Crystal  Symmetry  Theory  Result
RbPaCl5  C2/c  r2SCAN+rVV10  occupied Cl 3p band centre relative to the VBM -4.00 eV
magnesium manganese gallium selenide (MgMnGa4Se8)  C2, monoclinic  r2SCAN+rVV10  occupied Se 4p band centre relative to the VBM -2.27 eV
Cs2NpBr5Cl  I4mm  r2SCAN+U  occupied Br 4p band centre relative to the VBM -1.12 eV; chlorine 3p occupation number per atom 5.4; occupied Cl 3p band centre relative to the VBM -1.76 eV
cesium lithium protactinium telluride (CsLiPaTe3)  P21/m, monoclinic  r2SCAN+rVV10  occupied Te 5s band centre relative to the VBM -10.73 eV; tellurium 5p occupation number per atom 4.6; occupied Te 5p band centre relative to the VBM -2.24 eV